ωB97X-D3(BJ) run on transition state of the gas-phase silylation Ru(acac)2(CO)2 + SiH4 → Ru(SiH3)(acac)(CO)2 + Hacac, singlet path; Hacac: acetylacetone (enol), acac: acetylacetonate finished: distance between the Ru and O atoms of the bond being broken = 2.08 Å, order of the breaking ruthenium-oxygen bond from Mayer analysis = 0.48, distance between the H and Si atoms of the bond being broken = 1.83 Å, order of the breaking hydrogen-silicon bond from Mayer analysis = 0.23, Ru···Si separation in the nascent bond = 2.46 Å, Mayer bond order (MBO) of the Ru–Si bond being formed = 0.76
DLPNO-CCSD(T)/CBS//B3LYP-D4 plus ωB97M-V/SMD solvation run on OH⁻-induced rupture of the Ge–F bond of Ge(OH)3-F in aqueous media, 1 M etchant, 3 more waters treated explicitly, associative channel (remark: this method missed its lab check) finished: ΔG‡ at 25 °C (maximum rise in G from the reactants or any prior minimum) = 34.0 kJ mol⁻¹, log₁₀(k_TST/s⁻¹) per bond (25 °C, [etchant] = 1 M) = 6.8